Crystal, Symmetry, Theory, Result
NbAu2 intermetallic, P6/mmm, r²SCAN, field gradient Vzz (Au) 11.6 ×10²¹ V/m²; field gradient's asymmetry (Au) 0.00
La2PtGe6, C2/m, r²SCAN, field gradient Vzz (Pt) -9.09 ×10²¹ V/m²; field gradient's asymmetry (Pt) 0.29
YAuS2, R-3m, r2SCAN+rVV10, field gradient Vzz (Au) -48.5 ×10²¹ V/m²; field gradient's asymmetry (Au) 0.00; quadrupole coupling size (Au) 641 MHz; highest NQR line (Au) 321 MHz
LaCuAu, P-6m2, r²SCAN, field gradient Vzz (Au) 31.8 ×10²¹ V/m²; field gradient's asymmetry (Au) 0.00; quadrupole coupling size (Au) 421 MHz; highest NQR line (Au) 211 MHz